First-principles data

compound	method	remark	thermodynamic threshold (T = 0 K) [eV]
the gas-phase dissociative ionization e⁻ + InO(OH) → InO + OH⁺ + 2 e⁻	PBE0-D3(BJ)//ωB97X-D3(BJ)	not checked against measurements	15.79